Computed values

Q: What does LDA give for antiperovskite InSc₃C (Pm3̄m)?
A: The density of states within about 0.2 eV of the Fermi level is 0.154 states/eV per atom, the shear modulus (Hill average) is 92.23 GPa, the Young's modulus (Hill average) is 217.8 GPa, the elastic constant C11 is 247.6 GPa, the elastic constant C12 is 46.55 GPa and the elastic constant C44 is 87.07 GPa.

Task: estimate the optB88-vdW result for CrB-type yttrium monosilicide.
Answer: density of states within about 0.2 eV of the Fermi level 0.525 states/eV per atom

Q: What does BLYP give for L12 Rh₃Ti (in the HfRh₃ lattice)?
A: The density of states within about 0.2 eV of the Fermi level is 0.995 states/eV per atom and the mean Fermi velocity is 3.839 10⁵ m/s.

Q: What does vdW-DF2 give for D022 TaNi3 (I4/mmm)?
A: The density of states within about 0.2 eV of the Fermi level is 0.362 states/eV per atom and the mean Fermi velocity is 4.522 10⁵ m/s.

Q: What does PBEsol+SOC give for face-centered cubic palladium (at 6 GPa)?
A: The density of states within about 0.2 eV of the Fermi level is 1.995 states/eV per atom and the mean Fermi velocity is 3.023 10⁵ m/s.

Q: What does PBEsol give for rutile-type iridium dioxide?
A: The density of states within about 0.2 eV of the Fermi level is 0.468 states/eV per atom, the Drude plasma energy (mean over directions) is 3.940 eV, the Drude plasma energy (in the basal plane) is 4.237 eV, the Drude plasma energy (along c) is 3.265 eV, the resistivity times mean free path, ρλ (mean over directions) is 11.91 10⁻¹⁶ Ω m² and the resistivity times mean free path, ρλ (in the basal plane) is 10.74 10⁻¹⁶ Ω m².

Task: estimate the PBEsol result for AlRu₃ (Fm3̄m).
Answer: density of states within about 0.2 eV of the Fermi level 0.959 states/eV per atom, mean Fermi velocity 2.193 10⁵ m/s, spin polarisation near the Fermi level -3.29 % and largest spin moment on one atom 0.832 μB

Q: What does PBE give for NbHfCN (P3m1)?
A: The density of states within about 0.2 eV of the Fermi level is 0.171 states/eV per atom and the mean Fermi velocity is 4.796 10⁵ m/s.

Q: What does PBE give for CuRuMo₂ (P4mm) (in the Ti₂RuCu lattice)?
A: The density of states within about 0.2 eV of the Fermi level is 1.077 states/eV per atom and the mean Fermi velocity is 2.436 10⁵ m/s.

Q: What does r2SCAN give for rock-salt titanium monocarbide (Fm3̄m)?
A: The density of states within about 0.2 eV of the Fermi level is 0.130 states/eV per atom, the shear modulus (Hill average) is 194.1 GPa, the Young's modulus (Hill average) is 467.5 GPa, the elastic constant C11 is 532.7 GPa, the elastic constant C12 is 129.1 GPa and the elastic constant C44 is 189.1 GPa.
In experiments on it, the shear modulus is 186 GPa (face centered cubic), the Young's modulus is 470 GPa (fcc), the C11 is 512 GPa (single crystal), the C12 is 113 GPa (cubic, single crystal, 298 K) and the C44 is 175 GPa (cubic, single crystal, 298 K).

Q: What does r2SCAN give for VTaC₂ (P6̄m2) (in the TaNbC₂ lattice)?
A: The density of states within about 0.2 eV of the Fermi level is 0.620 states/eV per atom, the mean Fermi velocity is 4.095 10⁵ m/s, the Drude plasma energy (mean over directions) is 4.934 eV, the Drude plasma energy (in the basal plane) is 4.219 eV, the Drude plasma energy (along c) is 6.117 eV and the resistivity times mean free path, ρλ (mean over directions) is 9.258 10⁻¹⁶ Ω m².

Task: estimate the PBEsol result for AlCuAg (P3m1).
Answer: density of states within about 0.2 eV of the Fermi level 0.314 states/eV per atom, mean Fermi velocity 8.965 10⁵ m/s, shear modulus (Hill average) 39.29 GPa, Young's modulus (Hill average) 106.3 GPa, elastic constant C11 175.2 GPa and elastic constant C12 98.98 GPa

Task: estimate the LDA result for Ti₂CSn MAX phase (uniaxial strain ε = -2% along [0001]).
Answer: density of states within about 0.2 eV of the Fermi level 0.433 states/eV per atom, energy relative to the unstrained cell 4.825 meV/atom and uniaxial stress, positive in tension -5.306 GPa

Q: What does BLYP give for AlTi₂B (P6₃/mmc)?
A: The density of states within about 0.2 eV of the Fermi level is 0.692 states/eV per atom.

Q: What does optB88-vdW give for GaIrLi₂ (F4̄3m)?
A: The density of states within about 0.2 eV of the Fermi level is 0.294 states/eV per atom and the mean Fermi velocity is 8.163 10⁵ m/s.

Q: What does PBE give for CuLaSi (P6₃/mmc) (remark: doubtful)?
A: The density of states within about 0.2 eV of the Fermi level is 0.449 states/eV per atom.